Calculated properties

At the DFT (r2SCAN) level, the (10$\bar{1}$0) face of KW$_{3}$Te$_{3}$ (space group P6$_{3}$/m, #176) shows a r2SCAN E$_{ads}$(H$_{2}$, molecular) of -0.08 eV.

According to DFT (r2SCAN), the (11$\bar{1}$) face of KTlAl$_{2}$As$_{4}$S$_{10}$ (space group P1, #1) (remark: may be polar) has a surface formation energy of 0.3 J/m2.

According to DFT (r2SCAN), the (110) face of Hf$_{4}$Ge$_{3}$ (space group I$\bar{4}$3d, #220) has a surface formation energy of 2.0 J/m2.

At the RPBE against the same mixture relaxed again level, CaScS$_{2}$ (space group R$\bar{3}$m, #166) (compare: mixture) shows an E$_{RPBE}$(compound) − E$_{RPBE}$(competing-phase mixture) of 54 meV/atom.

At the DFT (r2SCAN) level, Sr$_{4}$Zn$_{2}$Ta$_{2}$O$_{11}$ (space group Cm, #8) shows an atomic volume of 14 Å³/atom.

According to DFT (r2SCAN), the (001) face of In$_{32}$GeBi$_{30}$Te (space group Cm, #8) has a ΔE_H* (r2SCAN) of 0.33 eV, a ΔE_Cl* (r2SCAN) of -0.31 eV and an E$_{ads}$(H) − E$_{ads}$(Cl) (r2SCAN) of 0.64 eV.

At the DFT (PBEsol) level, a neutral N monovacancy (V$_{\mathrm{N}}$) in NaYZr$_{2}$N$_{4}$ (space group R$\bar{3}$m, #166) (N-rich) shows a defect formation enthalpy ΔH$_{f}$ of 3.1 eV.

At the DFT (r2SCAN) level, Lu$_{4}$Ni$_{3}$Si$_{3}$I (space group P6$_{3}$/mmc, #194) shows a D$_{calc}$ of 8.48 g/cm3, an energy above the lowest-energy combination of other phases of 27 meV/atom, a cohesive energy per atom of 5.12 eV atom⁻¹ and a D(E$_{F}$) of 0.26 per eV per atom.

According to hybrid DFT (HSE06), SrLaBiTe (space group P4/mmm, #123) (remark: without spin-orbit coupling) has a calculated energy gap of 0.1 eV.

At the r²SCAN+U level, Mn$_{15}$O$_{16}$ (space group Pmm2, #25) shows a net spin moment of 0.0 μB per atom.

According to r²SCANh, Ti$_{3}$Cu$_{4}$Sn$_{4}$ (space group I$\bar{4}$2m, #121) has a net spin moment of 0.0 μB per atom.

At the DFT (r2SCAN) level, WMo$_{2}$BC (space group Cmcm, #63) (no spin) shows a D$_{calc}$ of 11.40 g/cm3, a cohesive energy per atom of 6.83 eV atom⁻¹ and a D(E$_{F}$) of 0.42 per eV per atom.

According to hybrid DFT (HSE06), Ca$_{15}$Ru(O$_{2}$)$_{16}$ (space group I4/mmm, #139) has a calculated energy gap of 2.9 eV.

According to DFT (r2SCAN), costibite cobalt antimony sulfide (space group Pmn2$_{1}$, #31) has a calculated energy gap of 0.0 eV. When CoSbS (pararammelsbergite type, Pbca) is measured, the band gap is 0.5 eV (thermal gap, from data above 600 K, resistivity vs temperature).

According to DFT (r2SCAN), Hf$_{8}$B$_{16}$H (space group P3m1, #156) has a D$_{calc}$ of 11.11 g/cm3, a cohesive energy per atom of 7.05 eV atom⁻¹ and a D(E$_{F}$) of 0.122 per eV per atom.

At the hybrid DFT (HSE06) level, AgCuSc$_{2}$O$_{4}$ (space group R$\bar{3}$m, #166) shows a calculated energy gap of 3.1 eV.

According to r²SCAN+D4, Li$_{14}$Pt$_{5}$B$_{10}$C$_{10}$ (space group P3m1, #156) has a max. atomic moment of 0.11 μB, a magnetic polarization J of 0.01 T and a spin polarization ratio at the Fermi energy (absolute value) of 4 %.

According to derived from HSE06, and from the study of doping limits (r²SCAN+rVV10, against HSE06's band edges), CsAgTe (space group Pmma, #51) has a width of the Fermi-level window between the doping limits of 1.28 eV.

According to r²SCAN+rVV10, the (132) face of SrCuInS$_{3}$ (space group Cmcm, #63) has a surface formation energy of 0.6 J/m2.

At the DFT (r2SCAN) level, CsHf$_{4}$O$_{7}$N (space group Cm, #8) shows an area fraction of the dominant facet family in the Wulff shape of 29 %.

According to DFT (r2SCAN), Ba$_{3}$SiTe$_{5}$ (space group I4/mcm, #140) has an atomic volume of 37 Å³/atom.

At the DFT (r2SCAN) level, CoNi$_{2}$OsRh$_{2}$Pt$_{3}$ (space group I4mm, #107) (remark: the magnetic order is undecided) shows a net spin moment of 0.0 μB per atom.

At the r²SCAN+rVV10 level, the (100) face of Cu$_{3}$PaTe$_{4}$ (space group P$\bar{4}$3m, #215) (remark: may be polar) shows a surface formation energy of 0.5 J/m2.

At the DFT (r2SCAN) level, the (001) face of Fe$_{3}$Co$_{4}$Ge (space group P4/mmm, #123) shows a surface formation energy of 2.4 J/m2.